{"compound": "LiAgCuF6", "space_group": "C2/c", "method": "r2SCAN shifted to the HSE06 gap", "calculated onset above band gap [eV]": 0.09, "onset of direct absorption at 10 per μm [eV]": 2.95, "direct absorption at 589 nm [per μm]": 0.00, "efficiency of an ideal solar cell 0.5 μm thick by direct absorption [%]": 7.8}
{"compound": "příbramite (copper antimony diselenide)", "method": "r2SCAN+rVV10 shifted to the HSE06 gap", "calculated onset above band gap [eV]": 0.12, "onset of direct absorption at 10 per μm [eV]": 1.66, "direct absorption at 589 nm [per μm]": 30, "efficiency of an ideal solar cell 0.5 μm thick by direct absorption [%]": 29.5}
{"compound": "ScPuS3", "space_group": "Pnma", "method": "r2SCAN shifted to the HSE06 gap", "calculated onset above band gap [eV]": 0.08, "onset of direct absorption at 10 per μm [eV]": 2.45, "direct absorption at 589 nm [per μm]": 0.00, "efficiency of an ideal solar cell 0.5 μm thick by direct absorption [%]": 14.4}
{"compound": "AgBi2CuO2Se2", "space_group": "P-4m2", "method": "r2SCAN shifted to the HSE06 gap + spin-orbit coupling", "calculated onset above band gap [eV]": 0.22, "onset of direct absorption at 10 per μm [eV]": 1.70, "direct absorption at 589 nm [per μm]": 30, "efficiency of an ideal solar cell 0.5 μm thick by direct absorption [%]": 24.0}
{"compound": "UOBr2", "space_group": "Cm", "method": "r2SCAN+rVV10 shifted to the HSE06 gap", "calculated onset above band gap [eV]": 0.01, "onset of direct absorption at 10 per μm [eV]": 2.51, "direct absorption at 589 nm [per μm]": 0.00, "efficiency of an ideal solar cell 0.5 μm thick by direct absorption [%]": 12.8}
{"compound": "Na2Al2Sb3", "space_group": "P21/c", "method": "r2SCAN+rVV10 shifted to the HSE06 gap", "calculated onset above band gap [eV]": 0.21, "onset of direct absorption at 10 per μm [eV]": 2.32, "direct absorption at 589 nm [per μm]": 4.8, "efficiency of an ideal solar cell 0.5 μm thick by direct absorption [%]": 26.7}
{"compound": "SrSn5Se6", "space_group": "C2/m", "method": "r2SCAN+rVV10 shifted to the HSE06 gap", "calculated onset above band gap [eV]": 0.30, "onset of direct absorption at 10 per μm [eV]": 1.16, "direct absorption at 589 nm [per μm]": 60, "efficiency of an ideal solar cell 0.5 μm thick by direct absorption [%]": 7.7}
{"compound": "Y4Mo4O11", "space_group": "Pbam", "method": "r2SCAN+U shifted to the HSE06 gap", "calculated onset above band gap [eV]": 0.01, "onset of direct absorption at 10 per μm [eV]": 1.96, "direct absorption at 589 nm [per μm]": 10, "efficiency of an ideal solar cell 0.5 μm thick by direct absorption [%]": 30.4}
{"compound": "HoZn3P3", "space_group": "P63/mmc", "method": "r2SCAN shifted to the HSE06 gap", "remark": "4f levels left out", "calculated onset above band gap [eV]": 1.32, "onset of direct absorption at 10 per μm [eV]": 2.40, "direct absorption at 589 nm [per μm]": 0.83, "efficiency of an ideal solar cell 0.5 μm thick by direct absorption [%]": 5.4}
{"compound": "Sc3IrO7", "space_group": "C2221", "method": "r2SCAN shifted to the HSE06 gap", "calculated onset above band gap [eV]": 0.11, "onset of direct absorption at 10 per μm [eV]": 2.02, "direct absorption at 589 nm [per μm]": 15, "efficiency of an ideal solar cell 0.5 μm thick by direct absorption [%]": 27.7}
{"compound": "Fr4ZnP2", "space_group": "R-3m", "method": "r2SCAN+rVV10 shifted to the HSE06 gap", "calculated onset above band gap [eV]": 1.09, "onset of direct absorption at 10 per μm [eV]": 2.33, "direct absorption at 589 nm [per μm]": 0.72, "efficiency of an ideal solar cell 0.5 μm thick by direct absorption [%]": 9.2}
{"compound": "KBi", "space_group": "P21/c", "method": "r2SCAN shifted to the HSE06 gap + spin-orbit coupling", "calculated onset above band gap [eV]": 0.05, "onset of direct absorption at 10 per μm [eV]": 0.94, "direct absorption at 589 nm [per μm]": 41, "efficiency of an ideal solar cell 0.5 μm thick by direct absorption [%]": 19.5}
{"compound": "rhodium tetrafluoride (RhF4)", "space_group": "Fdd2", "method": "r2SCAN shifted to the HSE06 gap", "calculated onset above band gap [eV]": 0.20, "onset of direct absorption at 10 per μm [eV]": 2.09, "direct absorption at 589 nm [per μm]": 17, "efficiency of an ideal solar cell 0.5 μm thick by direct absorption [%]": 16.3}
{"compound": "C14H8N4S2", "space_group": "P21/c", "method": "r2SCAN+rVV10 shifted to the HSE06 gap", "calculated onset above band gap [eV]": 0.01, "onset of direct absorption at 10 per μm [eV]": 2.35, "direct absorption at 589 nm [per μm]": 0.00, "efficiency of an ideal solar cell 0.5 μm thick by direct absorption [%]": 16.1}
{"compound": "Rb4VS4", "space_group": "P42/nmc", "method": "r2SCAN+rVV10 shifted to the HSE06 gap", "calculated onset above band gap [eV]": 0.07, "onset of direct absorption at 10 per μm [eV]": 2.85, "direct absorption at 589 nm [per μm]": 3.2, "efficiency of an ideal solar cell 0.5 μm thick by direct absorption [%]": 9.6}
{"compound": "C10H9BrN2O3", "space_group": "P-1", "method": "r2SCAN+rVV10 shifted to the HSE06 gap", "calculated onset above band gap [eV]": 0.00, "onset of direct absorption at 10 per μm [eV]": 2.90, "direct absorption at 589 nm [per μm]": 0.00, "efficiency of an ideal solar cell 0.5 μm thick by direct absorption [%]": 5.8}